4H-silicon carbide in P63mc, Al substituting for C, 4H polytype, hexagonal (h) C site, charge +4, 1 unpaired electron, Al relaxed off the site, like an interstitial beside a vacancy; HSE06 hybrid DFT (remark: rough, as its electronic state depends on the k-points); aluminum–carbon separation (3 closest C atoms neighbouring Al or its initial position) 1.99 angstrom; longitudinal force constant between Al and each of the 3 nearest C atoms neighboring it or its starting site 8.1 eV/Å²; aluminum–silicon separation (3 closest Si atoms neighbouring Al or its initial position) 2.31 angstrom; longitudinal force constant between Al and each of the 3 nearest Si atoms neighboring it or its starting site 9.5 eV/Å²; d(Al–Si) for the 4th closest Si atom among the neighbours of Al and of its initial site 3.71 angstrom; Al–Si bond-stretching force constant (4th closest Si atom among the neighbours of Al and of its original site) 0.6 eV/Å²